DFT results

According to r2SCAN, MoIr$_{2}$Zn (P4/mmm) has a theoretical density of 15.95 g/cm^3, a ⟨d$_{NN}$⟩ of 2.670 Å, a unit-cell parameter a of 2.814 Å, a lattice constant c of 7.177 Å and an average Ir-site bond length (12 nearest neighbors) of 2.724 Å.
According to r2SCAN, MgCd$_{2}$ZnO$_{4}$ (R3m) (+5.4% [0001]/[11$\bar{2}$0] shear strain) has a softest optical mode frequency at q = 0 (negative if unstable) of 20.92 1/cm.
At the SevenNet-0 (machine-learned potential) level, CsTlO$_{2}$ (R$\bar{3}$m) shows a softest optical mode frequency at q = 0 (negative if unstable) of 49.47 1/cm.
According to rVV10, Hg2TeSe (Pmn21) has an E$_{f}$ of -0.06 eV per atom.